Computed values

Within PBEsol on HSE06 geometries, a K atom occupying a Ga lattice site (K$_{Ga}$) in wurtzite GaN (charge -1, spin 1/2, about Cs symmetry, nucleus: Ga with 4 N at 1.94 to 1.95 Å, 3.27 Å from the atom with the most spin) (remark: the isotropic part lacks core polarization) is found to have an isotropic hyperfine parameter a(⁶⁹Ga) of -6.72 MHz and a dipolar hyperfine coupling T(⁶⁹Ga) (A∥ = A$_{iso}$ + 2T) of 0.45 MHz.